Within PBEsol on HSE06 geometries, the Al–Al complex (Al_La–Al_La) in hexagonal lanthana (P3̄m1, trigonal) (charge +1, spin 1/2, about C1 symmetry, nucleus: La with 7 O at 2.31 to 2.75 Å, 2.75 Å from the atom with the most spin) (remark: the isotropic part lacks core polarization) is found to have a ¹³⁹La Fermi contact hyperfine coupling of -25.4 MHz and a b(¹³⁹La) (A∥ = a_iso + 2b) of 16.8 MHz.